Compound & Symmetry & System & Functional & Magnetic moment [μB per atom] \\
\hline
Hf1 O8 Ti2 W1 & C222, #21 & +3% biaxial strain in the (001) plane, other dimensions held & revPBE & 0.16 \\